Calculated properties

We ran DD-PBE0 on HSE06 geometries on a substitutional germanium impurity at the aluminum site complexed with a substitutional chlorine impurity at the oxygen site in alpha-Al<sub>2</sub>O<sub>3</sub> in R-3c (charge +1, spin 1/2, about C1 symmetry, nucleus: O with 3 Al at 1.85 to 2.01 Å and 1 Ge at 2.18 Å, 2.18 Å from the atom with the most spin) (remark: this charge is never the stable one; the sign means little, as η is near 1) and found that its ¹⁷O quadrupole coupling constant is -1.92 MHz.